We ran DFT (r2SCAN) on NaYbSiO4 [Pnma] and found that its d_NN(Si–O) is 1.61 Å, its d_NN(Yb–O) is 2.17 Å and its d_NN(Na–O) is 2.37 Å.

We ran DFT (r2SCAN) on Ti2AuAl3 [R-3m] and found that its d_NN(Au–Al) is 2.55 Å and its d_NN(Ti–Al) is 3.00 Å.

When NdHoGeCl2 [P3m1, no. 156] is calculated with r2SCAN+rVV10, the d_NN(Ho–Cl) is 2.81 Å, the d_NN(Ho–Ge) is 2.86 Å and the d_NN(Nd–Cl) is 2.89 Å.

When K3PbS3 [C2/m, no. 12] is calculated with r2SCAN+rVV10, the d_NN(Pb–S) is 2.48 Å and the d_NN(K–S) is 3.07 Å.